Simulation summary

Within MS-PBEl, KV2Cl6 (P-31m) is found to have a total magnetic moment per atom of 0.56 μB/atom.

indium sulfide (In₂S) (R-3m) was studied in r²SCAN, where its DOS within ~0.4 eV of E_F equals 0.302 states/eV per atom.

Within HSE06, a hydrogen-for-oxygen substitution (H_O) (4-fold site) in wolframite-type InVO₄ (sublattice concentration 1/32) (remark: doubtful: the cells may differ in a second way, such as a distortion that only some of them made, so their differences needn't come from the stated change) is found to have a lattice constant a of 4.754 Å, a unit-cell parameter b of 5.743 Å, a lattice parameter c of 5.074 Å and a change in average atomic volume of 4.673 %.

The (100) surface plane of MgNi₆In₅ intermetallic (C2/m) (film 19.6 angstroms in thickness) was studied in HSE06, where its DOS within ~0.2 eV of E_F equals 0.373 states/eV per atom.